DFT results

| formula | space group | functional | remark | net magnetic moment [μB per atom] |
|---|---|---|---|---|
| Li2Mg8InGaO12 | C2/m | r2SCAN+rVV10 | - | 0.00 |
| GeRb$_{12}$S$_{24}$Zn$_{17}$ | C2 | DFT (r2SCAN) | - | 0.00 |
| Ag$_{2}$F$_{18}$Pd$_{7}$ | P2$_{1}$/c | r2SCAN+rVV10 | - | 0.00 |
| AcAlCoLaO$_{6}$ | P4$_{2}$/mmc | DFT (r2SCAN) | - | 0.00 |
| Ba$_{5}$Ho$_{8}$Mn$_{4}$O$_{21}$ | I4/m | r2SCAN+U | 4f moments left out | 0.00 |
| Cl$_{7}$TlY$_{2}$ | P2$_{1}$/c | r2SCAN+rVV10 | - | 0.00 |
| barium metasilicate | P6$_{3}$/mmc | DFT (r2SCAN) | - | 0.00 |
| C$_{3}$NNbTi$_{3}$ | Pm$\bar{3}$m | DFT (r2SCAN) | - | 0.00 |
| Cs$_{4}$Ge$_{9}$ | I4mm | hybrid DFT (HSE06) | - | 0.00 |
| Cd$_{6}$Hg$_{3}$Li$_{2}$Se$_{8}$SnTe$_{4}$ | P222 | r2SCAN+rVV10 | - | 0.00 |
| orthorhombic LaScO3 | Pnma | DFT (r2SCAN) | - | 0.00 |
| FeCo2Pd3 | P4/mmm | DFT (r2SCAN) | - | 1.26 |
| Co$_{2}$O$_{4}$Sr | Pmmn | hybrid DFT (HSE06) | - | 0.00 |
| Pt$_{2}$Re | P6$_{3}$/mmc | DFT (r2SCAN) | - | 0.00 |
| AlIrRuTi | Pmma | DFT (r2SCAN) | - | 0.00 |
| RbMo5O8 | C2/m | r2SCAN+U | - | 0.00 |
| Hg3CdIn3Ga3Sn4P14 | C2 | r2SCAN+rVV10 | - | 0.00 |
| BaO$_{4}$Tb$_{2}$ | P2$_{1}$/m | DFT (r2SCAN) | 4f moments left out | 0.00 |
| B$_{8}$InSbZr$_{5}$ | P3m1 | r2SCAN+rVV10 | - | 0.00 |
| Ag2Te3O8 | P21/c | DFT (r2SCAN) | - | 0.00 |
| As$_{2}$K$_{3}$Mg$_{3}$Sb | Cmme | r2SCAN+rVV10 | - | 0.00 |
| Ca$_{3}$Cd$_{2}$O$_{5}$ | C2/m | r2SCAN+rVV10 | - | 0.00 |
| LaPd4As2 | P42/mnm | DFT (r2SCAN) | - | 0.00 |
| Cu3Zn2SbO6 | C2/m | hybrid DFT (HSE06) | - | 0.00 |
| La16Ni8O33 | P-4 | r2SCAN+U | the magnetic order is undecided | 0.00 |
| GaISe | R3m | r2SCAN+D4 | - | 0.00 |
| GdLu$_{3}$O$_{6}$ | Ia$\bar{3}$ | DFT (r2SCAN) | the magnetic order is undecided | 0.70 |
| OPbPr | P4/nmm | DFT (r2SCAN) | 4f moments left out | 0.00 |
| Ca3Ni2GeSi3O15 | C2/c | DFT (r2SCAN) | - | 0.00 |
| ClGeY | P4/nmm | r2SCAN+rVV10 | - | 0.00 |
| C$_{4}$Mo$_{4}$Zr | C2/m | PBE0 | - | 0.00 |
| hexagonal perovskite Ba$_{3}$DyO$_{9}$Ru$_{2}$ | - | DFT (r2SCAN) | 4f moments left out | 0.00 |